Calculated properties

Q: What does RPBE give for Ni substituting for Sc at the Σ3 (112)[1-10] symmetric tilt grain boundary of L1₂ Al<sub>3</sub>Sc (with 0.61 solute atoms per square nanometre) (remark: not checked against measurements)?
A: The minimum E<sub>seg</sub> with respect to an equivalent bulk Al<sub>3</sub>Sc site (negative if bound) is -0.91 eV.